When a surface Al atom (bonded to 5 O, and to N of the adsorbate; 1.9 Å below the adsorbate-free surface's top heavy atom) beside reacted Al(NMe2)3 (turned into C6H19AlN3 (with H from the slab, on Al and O)) on amorphous Al$_2$O$_3$ surface with OH at an areal density of 7.2 nm⁻² (coverage 0.90 per nm²) is calculated with PBEsol ΔSCF on r2SCAN+rVV10 geometries (remark: its lab check passed, but had no case like this; one small patch, and a learned potential made the glass; the surface is metastable, as it has a lower form; other products may be lower), the ΔE$_B$(Al 2p3/2) relative to the substrate line is 0.38 eV.